Simulation summary

Cu2InAlO4 [P-3m1] (-0.8% biaxial strain in the (0001) plane) was studied in DFT-PBEsol, where its strain along the (0001) plane normal equals 0.402 %.

AgCu₂Sn [Fm3̄m, No. 225] was studied in DFT (r2SCAN), where its volume per atom equals 15.7 A^3/atom.